DFT results

crystal; system; theory; remark; result
hydroxylated α-cristobalite SiO2(101) with 4.9 single silanols per nm²; "reaction O-Hf(C5H5)(NMe2)2* + HCOOH → O-Hf(C5H5)(NMe2)(O2CH)* + HNMe2 (co-reactant's ligand exchange; following O-H* + HfCp(NMe2)3 → O-Hf(C5H5)(NMe2)2* + HNMe2; the grafted Hf is bonded to one O of the surface), slab model with a 1.63 nm² lateral cell"; transition-state theory on ωB97M-V//r²SCAN+rVV10; r2SCAN+rVV10 missed its lab check on barriers; "common logarithm of the barrier-crossing frequency per free site, in s⁻¹, from the gas at 1 Torr and 200 °C 4.3; common logarithm of the barrier-crossing frequency per free site, in s⁻¹, from the gas at 1 Torr and 300 °C 3.7; common logarithm of the barrier-crossing frequency per free site, in s⁻¹, from the gas at 1 Torr and 400 °C 3.4; log10(k/s⁻¹) from the adsorbed state at 100 °C 11.3; log10(k/s⁻¹) from the adsorbed state at 200 °C 11.4; log10(k/s⁻¹) from the adsorbed state at 300 °C 11.5"
otherwise H-covered Si(001)-2×1 with rebonded SB steps; reaction H2O(g) → OH* + H* (dissociative adsorption) at the two atoms of the upper terrace's last dimer (bare Si and bare Si), 4.73 nm² cell; transition-state theory on HSE06-D3(BJ)//r²SCAN+rVV10 with a CCSD(T) cluster correction; r2SCAN+rVV10 missed its lab check on barriers; "common logarithm of the barrier-crossing frequency per free site, in s⁻¹, from the gas at 1 Torr and 400 °C 3.8; common logarithm of the barrier-crossing frequency per free site, in s⁻¹, from the gas at 1 Torr and 600 °C 3.5; common logarithm of the barrier-crossing frequency per free site, in s⁻¹, from the gas at 1 Torr and 800 °C 3.3; common logarithm of the barrier-crossing frequency per free site, in s⁻¹, from the gas at 1 Torr and 1000 °C 3.2; log10(k/s⁻¹) from the adsorbed state at 400 °C 11.3; log10(k/s⁻¹) from the adsorbed state at 600 °C 11.5"
otherwise H-covered Si(110); reaction Si2H6(g) → SiH3* + SiH3* (dissociative adsorption) at two bonded surface atoms (bare Ge and bare Ge), 1.25 nm² cell; transition-state theory on RPBE//r²SCAN+rVV10; r2SCAN+rVV10 missed its lab check on barriers; "common logarithm of the barrier-crossing frequency per free site, in s⁻¹, from the gas at 1 Torr and 400 °C -7.7; common logarithm of the barrier-crossing frequency per free site, in s⁻¹, from the gas at 1 Torr and 600 °C -5.6; common logarithm of the barrier-crossing frequency per free site, in s⁻¹, from the gas at 1 Torr and 800 °C -4.2; common logarithm of the barrier-crossing frequency per free site, in s⁻¹, from the gas at 1 Torr and 1000 °C -3.2"
(110) face of germanium capped with hydrogen atoms; "reaction SnH4(g) + H* → SnH3* + H2(g) (exchange with a surface group; the two bonds swap partners) at a surface Ge atom, slab model with a 1.36 nm² lateral cell"; transition-state theory on r²SCAN+rVV10; not checked against measurements; "common logarithm of the barrier-crossing frequency per free site, in s⁻¹, from the gas at 1 Torr and 300 °C -10.6; common logarithm of the barrier-crossing frequency per free site, in s⁻¹, from the gas at 1 Torr and 400 °C -8.5; common logarithm of the barrier-crossing frequency per free site, in s⁻¹, from the gas at 1 Torr and 500 °C -7.0; log10(k/s⁻¹) from the adsorbed state at 300 °C -2.4"
clean Si(001)-2×1 with one C atom at the nearest top-layer site of the same type, not bonded to the site; reaction SiH3CH3(g) → SiH2CH3* + H* (dissociative adsorption) at the two atoms of one dimer (bare Si and bare Si), slab model with a 2.36 nm² lateral cell; transition-state theory on r²SCAN+rVV10; this method missed its lab check on barriers; "common logarithm of the barrier-crossing frequency per free site, in s⁻¹, from the gas at 1 Torr and 400 °C 3.8; common logarithm of the barrier-crossing frequency per free site, in s⁻¹, from the gas at 1 Torr and 600 °C 3.4; common logarithm of the barrier-crossing frequency per free site, in s⁻¹, from the gas at 1 Torr and 800 °C 3.1; common logarithm of the barrier-crossing frequency per free site, in s⁻¹, from the gas at 1 Torr and 1000 °C 3.0; log10(k/s⁻¹) from the adsorbed state at 400 °C 10.5; log10(k/s⁻¹) from the adsorbed state at 600 °C 10.9"
HfF4(100) slab; ligand transfer F* + SiHCl(CH3)2 → Cl* + SiHF(CH3)2, which hands Cl to a top Hf atom (originally bonded to 6 F), periodic surface cell, 1.52 nm² in area; transition-state theory on ωB97M-V//r²SCAN+rVV10; r2SCAN+rVV10 missed its lab check on barriers; "log10 of the gas-surface reaction rate per open site in s⁻¹ at 1 Torr and 150 °C, gas phase as the initial state 1.3; log10 of the gas-surface reaction rate per open site in s⁻¹ at 1 Torr and 250 °C, gas phase as the initial state 1.0; log10 of the gas-surface reaction rate per open site in s⁻¹ at 1 Torr and 350 °C, gas phase as the initial state 0.9; log10(k/s⁻¹) from the adsorbed state at 150 °C 1.9; log10(k/s⁻¹) from the adsorbed state at 250 °C 3.9; log10(k/s⁻¹) from the adsorbed state at 350 °C 5.2"